DFT results

SrCaPbSnO6 in No. 7
functional: r²SCANh
enthalpy of mixing ΔH_mix from the P21/c end members Sr2PbSnO6 and Ca2PbSnO6: 7.785 meV atom⁻¹